Calculated properties

CoAg3C6P6 [P-31m]
functional: MGGAC
reciprocal of the direction-averaged inverse hole effective mass: 1.867 m_e